Calculated properties

| crystal | space group | functional | remark | result |
|---|---|---|---|---|
| MgIn2Se4 | No. 111 | PET-OMat-S (machine-learned potential) | - | Hill-averaged shear modulus GH 14.51 GPa; isotropic Young's modulus in the Voigt–Reuss–Hill (VRH) scheme 37.26 GPa; C11 41.88 GPa; C12 27.45 GPa; C13 21.03 GPa; C33 37.36 GPa |
| CsAu2PO4 | I-42m | r²SCAN | - | density ρ 8.084 g/cm3; average distance from each atom to its closest neighbor 1.953 angstrom; lattice parameter along the a axis 5.862 angstrom; unit-cell edge length c 7.433 angstrom; mean Cs-site bond distance (CN = 18) 3.312 angstrom |
| Fe5Co6Ga | No. 65 | HSE | - | magnetization M 2.1 μ_B/atom |
| Sr2SnCl8 | C2/m | DD-r²SCANH | - | calculated band gap 4.9 eV |
| Ca2Fe2Cu | Immm | r²SCAN | not the ground state | lowest zone-centre optic mode frequency (negative when imaginary) 92.18 cm-1 |
| ZrCu2Sn | No. 194 | PET-OMat-S (machine-learned potential) | - | lowest zone-centre optic mode frequency (negative when imaginary) 89.19 cm-1 |
| Cd4OTe3 | No. 156 | HSE12 | - | calculated minimum direct band gap 0.696 eV; hole effective mass (harmonic mean over directions) 0.261 m_e |
| Zr3HfSe2Te6 | No. 10 | rev-vdW-DF2 | - | atomic volume 29 Å3/atom |